{"compound": "In on Ti's site in amorphous TiB2", "system": "mean over sites", "method": "PBEsol on r2SCAN geometries", "remark": "not checked against measurements; a learned potential made the glass; sites were chosen for an easy hop of the host's atom", "migration energy for exchange with a neighbouring Ti vacancy [eV]": 0.95}